DFT results

DFT (LDA) run on Ag3SO4F in P-43m, (001)-plane biaxial strain: -3.6%, cell clamped out of plane finished: reciprocal of the direction-averaged inverse hole effective mass = 1.211 m_0, total energy per atom referenced to zero strain = 23.58 meV atom⁻¹, mean biaxial stress (tension positive) = -9.046 GPa
DFT-HSE06 run on Fe3Ir8 in C2/m, +2.25% shear deformation between [001] and [010] finished: electronic density of states near the Fermi level (within about 0.4 eV) = 0.483 states/eV per atom, electron spin polarization in an energy window around EF = 5.07 %, largest local spin magnetic moment μ_spin = 3.515 μB
PET-OMat-S (machine-learned potential) run on Cs3K2AuBi2 in R-3m, +5.4% shear deformation between [0001] and [11-20] finished: total energy per atom referenced to zero strain = 1.622 meV atom⁻¹, shear stress τ = 0.230 GPa
DFT-r2SCAN run on Sc6PtS2 in P-62m finished: mass density = 5.124 g/cc, mean nearest-neighbour distance = 2.758 Å, unit cell dimension a = 7.331 Å, cell length c = 3.682 Å, avg. NN distance at the S site (9 neighbors) = 2.842 Å
HSE03 run on Sc2GaAl3 in R-3m finished: compression modulus = 92 GPa
MACE-MPA-0 (machine-learned potential) run on LiSr2CuO4 in P4/mmm (remark: without LO-TO splitting) finished: maximum zone-center phonon frequency (no LO-TO splitting) = 549 cm⁻¹
DFT (LDA) run on TiCr2Pt9 in P4/mmm (remark: doubtful: it includes the strain energy of another functional's geometry) finished: heat of formation = -0.4 eV/atom
HSE06+D3(BJ) run on C4H3Cl2NS in P21/c, P = 1.5 GPa finished: computed lowest direct bandgap = 4.064 eV, reciprocal of the direction-averaged inverse hole effective mass = 2.178 m_0
DFT (LDA) run on YMnC2 in Cmcm, collinear uudd ordering finished: magnetization M = 0.0 μB/atom
SOGGA11 run on Hg2Cd3Se4Te in Imm2 finished: heat of formation = -0.5 eV/atom
DFT-r2SCAN run on CoPd4NiSn2 in Amm2, using the AuPd4NiSn2 cell parameters finished: magnetization M = 0.2 μB/atom
SevenNet-0 (machine-learned potential) run on K2HgSiTe4 in P42/mcm, ordered, space group P-42m, 0% unlike pairs finished: volume per atom = 34 Å3/atom
DFT-HSE06 run on W2RhNi8 in C2/m (remark: doubtful: it includes the strain energy of another functional's geometry) finished: heat of formation = 0.1 eV/atom
DFT-HSE06 run on Mg5Zr3 in I4/mmm finished: electronic density of states near the Fermi level (within about 0.2 eV) = 0.793 states/eV per atom
HSEsol run on Pb2CdBr6 in P-31m finished: computed lowest direct bandgap = 3.546 eV
DFT-PBEsol run on SrWF6 in Fm-3m finished: lowest optical phonon frequency at Γ (imaginary shown as negative) = 36.18 cm⁻¹